First-principles data

Q: What does r2SCAN+rVV10//rev-vdW-DF2 give for Ru(dmbd)(CO) adsorbed on Ru(10-11) (dmbd: 2,3-dimethylbutadiene) (remark: the same calculation in rev-vdW-DF2 missed its lab check)?
A: The formation energy (reference phases: Ru(s), CH₄(g), H₂O(g), H₂(g)) is 4.98 eV.

Q: What does HSE give for one excess H2O in molecular or dissociated (2 OH) form in a-InGaZnO₄ generated by melt quenching at 3 K/ps (at a site beside a void where it rests at charge 0 as two hydroxyls, with O bonded to Zn at 1.94 Å, Zn at 2.10 Å, In at 2.24 Å, and O bonded to Zn at 2.13 Å, In at 2.23 Å, In at 2.26 Å, Fermi level at the conduction band minimum, against water vapour) (remark: a learned potential made the glass; not checked against measurements, and a related check on crystals missed; without dispersion; one site in one model)?
A: The charged-state formation energy (q = 0) is -0.72 eV.

Q: What does r2SCAN+rVV10//rev-vdW-DF2 give for SiF₃* on Rh(211) (remark: the same calculation in rev-vdW-DF2 missed its lab check; the slab's lower magnetic state isn't used)?
A: The formation energy referenced to gas-phase HF, SiH₄ and H₂ is -5.53 eV.

Task: estimate the RPBE//rev-vdW-DF2 result for CH₃NCH on the mixed hafnium/nitrogen-terminated HfN (100) surface (remark: the same calculation in rev-vdW-DF2 missed its lab check; the program warned about an electronic state).
Answer: formation energy referenced to gas-phase CH₄, NH₃ and H₂ 2.48 eV